{"compound": "a free-standing (100) film of 6 cation layers cut from antipolar orthorhombic (Pbca) Hf0.5Zr0.5O2", "system": "indexed on a 10.0 × 5.2 × 5.1 Å cell, Hf and Zr in alternate planes, with 1 H2O taken up on each face per 27 Å² cell", "method": "HSE06 on r2SCAN+rVV10 geometries", "remark": "the same calculation in r2SCAN+rVV10 missed its lab check; the bare film is only metastable", "ΔE_ads per H2O vs. the bare slab (exothermic if negative) [eV]": -1.732}
{"compound": "the transition state of the gas-phase protolysis W(CH3O)Cl4 + CH3OH → W(CH3O)2Cl3 + HCl", "system": "doublet path", "method": "ωB97X-D3(BJ)", "interatomic distance R(H-Cl) of the incipient bond [Å]": 1.41, "Mayer's bond order for the nascent hydrogen-chlorine bond": 0.71}
{"compound": "wet-etch step in which H3PO4 in water breaks the W-O bond of the WO3 cluster model WO2(OH)-OWO2OH", "system": "2 further explicit waters, etchant at 1 mol/L, a path on which the metal first binds the new group", "method": "LC-ωPBE-D3(BJ)/SMD//B3LYP-D4", "remark": "this method missed its lab check; the metal has fewer neighbors than in many solids, so may react far more easily than its film; the metal may hold too few waters; ωB97M-V's barriers on metals are below measured ones; forms with a further bridge, which can be much lower, were left out", "Gibbs free energy barrier at 25 °C (largest rise from the reactants or any preceding minimum, including off-path minima) [kJ/mol]": 36.4, "log₁₀(k_TST/s⁻¹) per bond (25 °C, [etchant] = 1 M)": 6.4}
{"compound": "an O vacancy with added N near the interface of amorphous Al2O3 on β-Ga2O3(-201)", "system": "1.1 Å into the β-Ga2O3 from interface 1", "method": "TASK", "remark": "one site in one model; the same calculation in HSE06 missed its lab check", "ε(+1/0) above the β-Ga2O3 valence band maximum [eV]": 0.13, "ε(0/-1) above the β-Ga2O3 valence band maximum [eV]": 2.24}